DFT results

- trigonal Al3PAsSb (P3m1): DFT-PBE hole mass (harmonic mean over directions) 0.244 m_e, shear modulus (Hill average) 36.98 GPa, Young's modulus (Hill average) 92.87 GPa, elastic constant C11 118.0 GPa, elastic constant C12 37.64 GPa
- monoclinic Hg6S2SeTe3 (Cm): SevenNet-0 (machine-learned potential) shear modulus (Hill average) 7.54 GPa, Young's modulus (Hill average) 21.14 GPa